crystal	system	method	remark	dissociation energy at 0 K [eV]
the gas-phase dissociation SnCl2Br⁻ → SnCl2 + Br⁻	-	ωB97M-V//ωB97X-D3(BJ)	not checked against measurements	2.10
gas-phase dissociation NEtMe2⁺ → CH3N(CH2)CH2CH3 + H⁺	parent molecule: ethyldimethylamine	ωB97M-V//ωB97X-D3(BJ)	not checked against measurements	9.72
reaction GeCl2(CO)⁺(g) → GeCl(CO)(g) + Cl⁺(g)	-	ωB97M-V//ωB97X-D3(BJ)	not checked against measurements	7.28
gas-phase dissociation Zn(NEt2)2⁻ → Zn(NEt2)⁻ + NEt2	-	ωB97M-V//ωB97X-D3(BJ)	not checked against measurements; the ion is at best metastable	1.55
cleavage of free ZnCl(NiPr2)⁺ into ZnCl and NiPr2 with the charge remaining on ZnCl	-	ωB97M-V//ωB97X-D3(BJ)	not checked against measurements	4.37
the gas-phase dissociation iPr-amd⁺ (rearranged) → (CH3)2CHNCNCH(CH3)2 + CH3⁺	parent molecule: the neutral radical of the N,N'-diisopropylacetamidinato ligand	ωB97M-V//ωB97X-D3(BJ)	not checked against measurements	5.31
gas-phase dissociation InMe(OEt)⁻ → InMe⁻ + OEt	-	ωB97M-V//ωB97X-D3(BJ)	not checked against measurements; a structure keeps a stray imaginary mode	3.44
H⁻ + C6F5 dissociation channel of isolated C6HF5⁻	parent molecule: pentafluorobenzene	ωB97M-V//ωB97X-D3(BJ)	not checked against measurements	4.54
Ta(SH)4 + SH⁺ product channel in the gas-phase dissociation of Ta(SH)5⁺	-	ωB97M-V//ωB97X-D3(BJ)	not checked against measurements	4.37
gas-phase dissociation SnEt2Cl2⁻ → SnEtCl2⁻ + C2H5	-	ωB97M-V//ωB97X-D3(BJ)	not checked against measurements	0.75
the gas-phase dissociation LaMe2(OH)⁻ → LaMe2 + OH⁻	-	ωB97M-V//ωB97X-D3(BJ)	not checked against measurements	4.18
the gas-phase dissociation c-C5HF7⁻ → C5HF6⁻ (SMILES F[C]1C(F)=CC(F)(F)C1(F)F) + F	parent molecule: 1,3,3,4,4,5,5-heptafluorocyclopentene	ωB97M-V//ωB97X-D3(BJ)	not checked against measurements	2.96
gas-phase dissociation SiCl3(OMe)⁺ → SiCl2(OMe)⁺ + Cl	-	ωB97M-V//ωB97X-D3(BJ)	not checked against measurements	1.43
gas-phase dissociation IrCp(CO)2⁻ → Ir(CO)2 + Cp⁻	-	ωB97M-V//ωB97X-D3(BJ)	not checked against measurements	2.31
Cl⁻ + Ag(C2H4) dissociation channel of isolated AgCl(C2H4)⁻	-	ωB97M-V//ωB97X-D3(BJ)	not checked against measurements	1.36
gas-phase reaction Al(OH)3⁻ → Al(OH)2⁻ + OH	-	ωB97M-V//ωB97X-D3(BJ)	not checked against measurements; the ion is at best metastable	3.99
gas-phase dissociation AlCl(OtBu)⁻ → AlCl + OtBu⁻	-	ωB97M-V//ωB97X-D3(BJ)	not checked against measurements	2.97
the gas-phase dissociation ZnCpMe⁺ (rearranged) → ZnCp⁺ + CH3	-	ωB97M-V//ωB97X-D3(BJ)	not checked against measurements	2.40
reaction PH2Br⁺(g) → PH2(g) + Br⁺(g)	-	ωB97M-V//ωB97X-D3(BJ)	not checked against measurements	4.88
gas-phase dissociation Zn(NMe2)⁻ → Zn + NMe2⁻	-	ωB97M-V//ωB97X-D3(BJ)	not checked against measurements	1.28
the gas-phase dissociation SiMeBr3⁺ → SiBr3⁺ + CH3	-	ωB97M-V//ωB97X-D3(BJ)	not checked against measurements	1.42
gas-phase dissociation CF3CHFCF3⁺ → i-C3F7⁺ + H	parent molecule: 1,1,1,2,3,3,3-heptafluoropropane	ωB97M-V//ωB97X-D3(BJ)	not checked against measurements	1.99
gas-phase dissociation InMeCl2⁻ → InCl2⁻ + CH3	-	ωB97M-V//ωB97X-D3(BJ)	not checked against measurements	1.00
OH⁻ + TaF2 fragmentation channel of gas-phase TaF2(OH)⁻	-	ωB97M-V//ωB97X-D3(BJ)	not checked against measurements; a ground state's spin is unsure	4.41
gas-phase dissociation InF3(PMe3)⁺ (in loosely held pieces) → InF2(PMe3) + F⁺	-	ωB97M-V//ωB97X-D3(BJ)	not checked against measurements	13.30
gas-phase reaction Ti(NH2)2⁻ → Ti(NH2)⁻ + NH2	-	ωB97M-V//ωB97X-D3(BJ)	not checked against measurements	3.73
Co(CO)(N2) + NO⁺ product channel in the gas-phase dissociation of Co(CO)(NO)(N2)⁺	-	ωB97M-V//ωB97X-D3(BJ)	not checked against measurements; the double hybrid and the other functionals disagree; spin-contaminated	3.77
gas-phase dissociation NbO(OMe)3⁺ → NbO(OMe)2⁺ + OCH3	-	ωB97M-V//ωB97X-D3(BJ)	not checked against measurements	2.19
gas-phase reaction CF3SO3H⁺ → CF3SO3⁺ (rearranged) + H	parent molecule: trifluoromethanesulfonic acid	ωB97M-V//ωB97X-D3(BJ)	not checked against measurements	1.68
the gas-phase dissociation Ni(OH)2⁺ → Ni(OH) + OH⁺	-	ωB97M-V//ωB97X-D3(BJ)	not checked against measurements	6.75
gas-phase dissociation Si(nBu)Cl2⁺ → Si(nBu)Cl⁺ + Cl	-	ωB97M-V//ωB97X-D3(BJ)	not checked against measurements	4.61
the gas-phase dissociation ZnEt2(OMe2)⁻ (in loosely held pieces) → ZnEt(OMe2)⁻ (as loosely held pieces) + C2H5	-	ωB97M-V//ωB97X-D3(BJ)	not checked against measurements; more diffuse functions might bind the anion more; the ion is at best metastable; a dipole-bound anion wouldn't show in this basis	1.56